tetragonal Ti4RhPd (P4/mmm) was studied in r²SCAN, where its ΔHf equals -0.57 eV/atom.
Within HSE06, tetragonal Cd2SeTe (I-42d) (1 GPa) is found to have a lowest zone-center optical phonon frequency (negative if imaginary) of 39.44 1/cm.
Within rev-vdW-DF2, TiMnTe4 (P-3m1) is found to have a D(E) averaged from about 0.2 eV below to about 0.2 eV above EF of 0.653 states/eV per atom, a spin polarisation of the electronic states near the Fermi level of -13.15 % and a highest spin moment of any atom of 2.944 Bohr magnetons.
tetragonal Sc4GaN5 (I4/m) was studied in PBEsol, where its ΔHf equals -1.64 eV/atom.
Within LDA, In3AlSb3As (Cm) (-1% uniaxial strain along [100]) (remark: doubtful: the gap is so narrow that the bands may be crossed or inverted) is found to have a computed band gap of 0.03 eV.
Within HSEsol, orthorhombic Sc2InN3 (Immm) is found to have a computed band gap of 2.16 eV.
rhombohedral Mg4CdSe5 (R3m) was studied in LDA, where its effective mass of electrons equals 0.14 m_e.
CdHg4Zn3Se8 (R3m) was studied in Stillinger-Weber (force field), where its VRH shear modulus G equals 23.20 GPa, its Young's modulus (Voigt–Reuss–Hill average) equals 61.36 GPa, its C11 equals 98.01 GPa, its C12 equals 44.27 GPa, its C13 equals 37.40 GPa and its C33 equals 86.72 GPa.
Within PET-OMAD-S+D3(BJ) (machine-learned potential), tetragonal CsKNa2Te2 (P4mm) is found to have a lowest zone-center optical phonon frequency (negative if imaginary) of 52.69 1/cm, a directionally averaged lattice thermal conductivity κL at 300 K of 1.057 W m-1 K-1, a lattice thermal conductivity κ⊥ (normal to c) at 300 K of 1.241 W m-1 K-1, a phonon thermal conductivity along the c-axis at 300 K of 0.687 W m-1 K-1 and a direction-averaged lattice contribution to the thermal conductivity at 300 K with every element isotopically pure of 1.060 W m-1 K-1.
Within r²SCAN, triclinic In4AlGaN4Sb2 (P1) is found to have a density of 6.464 g/cm3, an average distance from each atom to its closest neighbor of 2.155 Å, a lattice parameter along the a axis of 6.352 Å, a b-axis lattice constant of 6.353 Å, a c of 6.775 Å and an average nearest-neighbor distance at the 4-coordinate N site of 2.109 Å.
cubic Ba2HoSbO6 (Fm-3m) ((001) biaxial strain, ε = -1.5%) was studied in r²SCAN (remark: not the ground state), where its highest spin moment of any atom equals 3.904 Bohr magnetons, its strain energy equals 7.019 meV atom⁻¹ and its half-trace of the in-plane stress tensor (compression negative) equals -5.179 GPa.
Within r²SCAN, Ag2SnPbBr6 (Cm) (+2% biaxial strain in the (001) plane) is found to have a cell volume per atom of 37.5 Å3/atom.